{"formula": "rhombohedral Sc2NCl2", "sg": "R-3m, #166", "xc": "r2SCAN+rVV10", "net magnetization [μB/atom]": 0.0}
{"formula": "hexagonal La2PdPtP2", "sg": "P-6m2, #187", "xc": "r2SCAN meta-GGA", "ΔEf [eV atom⁻¹]": -1.5}
{"formula": "Zn2H3(BF4)", "sg": "Pmn21", "xc": "HSE06+D3", "theoretical band gap [eV]": 5.7}
{"formula": "rock-salt BaTe", "xc": "r2SCAN+rVV10", "highest hole effective mass in any crystal direction [m0]": 0.64, "VB1–VB2 splitting at the VBM [eV]": 0.00, "smallest vertical gap to the next band up among states near the conduction band edge [eV]": 2.88, "minimum splitting between the top two valence bands near the VBM [eV]": 0.00}
{"formula": "hexagonal In7Zr2Se6Cl9", "sg": "P-6, #174", "xc": "HSE06+D3", "atomic volume [Å³ per atom]": 29}
{"formula": "hexagonal CdS", "xc": "HSE06+D3", "theoretical band gap [eV]": 2.3, "experimental value": "band gap 2.42 eV (hexagonal)"}
{"formula": "monoclinic Li2AuPS4", "sg": "C2, #5", "xc": "at 0 K, r2SCAN", "largest linear electro-optic coefficient at constant strain [pm/V]": 7.54, "clamped Pockels figure of merit n³r maximised over direction [pm/V]": 86.1, "maximum clamped EO figure of merit n³r/εr (εr in the field direction) [pm/V]": 9.93}
{"formula": "cubic NiAlSi", "sg": "F-43m, #216", "xc": "r2SCAN meta-GGA", "atomic volume [Å³ per atom]": 14}